Q: What does HSE06 hybrid DFT give for CaGeP2O8 (space group C2/m, #12)?
A: The volumetric mass density is 3.587 g cm⁻³, the ⟨dNN⟩ is 1.622 Å, the lattice parameter a is 7.801 Å, the cell length b is 5.106 Å, the unit-cell parameter c is 7.038 Å and the conventional unit-cell parameter β is 92.04 °.